| crystal | symmetry | theory | E_f [eV per atom] |
|---|---|---|---|
| ScZn₃B | Pm3̄m, #221 | DFT-PBE | 0.22 |